According to PBEsol, TiGe2O6 (space group No. 5) (remark: doubtful: the cell and its end members may not have kept one structure) has an energy of mixing from TiO2 and GeO2 in the P3221 structure of -1.556 meV/atom.

According to r2SCAN, Ti2GeO6 (space group C2) (remark: doubtful: the cell and its end members may not have kept one structure) has an energy of mixing from TiO2 and GeO2 in the P3221 structure of -1.246 meV/atom.